Computed values

At the HSE06 hybrid DFT level, a film with its surfaces parallel to the (110) planes of Sr₄RhAg₂ (film thickness ~13 Å, plane indexed on the ordered lattice) shows a density of states within about 0.2 eV of the Fermi energy of 0.557 states/eV per atom.
According to optB88-vdW, a film with its surfaces parallel to the (112̄0) planes of BaSrCuGe (ca. 9 Å thick, in the ordered crystal's own setting, outermost Ba sites occupied by Ca) has a density of states within about 0.2 eV of the Fermi energy of 0.690 states/eV per atom.
According to HSE06 hybrid DFT, the (100) surface plane of Sr₂Pt₂In in C2/c, no. 15 (19.9 Å thin film) has a density of states within about 0.2 eV of the Fermi energy of 0.380 states/eV per atom.
At the DFT (PBEsol) level, K2NiF4-type Sr₂CrO₄ shows a density of states within about 0.2 eV of the Fermi energy of 0.385 states/eV per atom, a DOS spin polarization near EF of 90.76 % and a largest local magnetic moment (spin contribution) of 1.508 μ_B.
According to HSE06 hybrid DFT, the (100) surface plane of BaNi₂Si in Pmmn, no. 59 (8.0 Å thin film) (remark: doubtful) has a density of states within about 0.2 eV of the Fermi energy of 0.376 states/eV per atom.
According to optPBE-vdW, beta-Cr2N in P-31m has a density of states within about 0.2 eV of the Fermi energy of 1.041 states/eV per atom.
According to DFT (PBEsol), the (110) surface plane of Ca₅PdAu₄ in P4/mmm, no. 123 (7.5 Å thin film) has a density of states within about 0.2 eV of the Fermi energy of 0.563 states/eV per atom.
According to r2SCAN meta-GGA, the (101̄0) surface plane of Hf₂CrB₆ in P6/mmm, no. 191 (4.6 Å thin film) has a density of states within about 0.2 eV of the Fermi energy of 0.399 states/eV per atom, a DOS spin polarization near EF of 12.33 % and a largest local magnetic moment (spin contribution) of 1.990 μ_B.
According to r²SCAN+SOC, Zr₃Ti₃Ge₂Si in P6̄2m, no. 189 has a density of states within about 0.2 eV of the Fermi energy of 0.562 states/eV per atom.
According to DFT (PBEsol), Mg3IrCu in Cmcm has a density of states within about 0.2 eV of the Fermi energy of 0.410 states/eV per atom, a Hill shear modulus of 27.60 GPa, a Young's modulus (Voigt–Reuss–Hill average) of 73.21 GPa, a Voigt-Reuss-Hill Poisson ratio ν_VRH of 0.326, a polycrystalline longitudinal sound velocity of 3.979 km/s and a polycrystalline shear wave velocity of 2.020 km/s.
According to DFT-LDA, a 2D sheet of PdSeS in P3m1, no. 156 (5 ML) has a density of states within about 0.2 eV of the Fermi energy of 0.357 states/eV per atom.
According to DFT-LDA, a 2D sheet of HfSeTe in P3̄m1, no. 164 (5 ML) has a density of states within about 0.2 eV of the Fermi energy of 0.204 states/eV per atom.
According to r²SCAN+D3(BJ)-ATM, the (100) surface plane of Mg₃WRh₄ in I4/mmm, no. 139 (4.3 Å thin film) (remark: doubtful) has a density of states within about 0.2 eV of the Fermi energy of 0.466 states/eV per atom.
According to HISS+SOC, the (110) surface plane of MgNi₂Ga in P4/mmm, no. 123 (6.2 Å thin film) (remark: doubtful) has a density of states within about 0.2 eV of the Fermi energy of 0.541 states/eV per atom.
According to DFT (PBEsol), Ba₃SrCa₂ in P4/mmm, no. 123 has a density of states within about 0.2 eV of the Fermi energy of 1.592 states/eV per atom, a Hill shear modulus of 5.74 GPa, a Young's modulus (Voigt–Reuss–Hill average) of 14.79 GPa, an elastic constant C11 of 14.36 GPa, an elastic constant C12 of 10.45 GPa and an elastic constant C13 of 10.53 GPa.
According to N12, the (010) surface plane of Li₃OsO₄ in C2/m, no. 12 (7.2 Å thin film) (remark: not the ground state) has a density of states within about 0.2 eV of the Fermi energy of 0.227 states/eV per atom, a DOS spin polarization near EF of 47.52 % and a largest local magnetic moment (spin contribution) of 1.679 μ_B.